DFT results

At the DFT (r2SCAN) level, BaSrSi4 (P6/mmm) shows an energy width ΔE of the transparent range above the lowest plasmon resonance of 0.00 eV, a photon-energy span of the hyperbolic band of 0.20 eV, a C* value in CIELAB colour space of 25, a lightness L* of 73, an a* (redness/greenness) of 12 and a b* of 22. According to r²SCAN, for the best-conducting or the mean polarisation, La2MgCu2 (Cmmm) (wavelength: 633, thickness: 10) has a ħω_p of the lowest plasmon (most conductive polarisation or polarisation average) of 11.58 eV.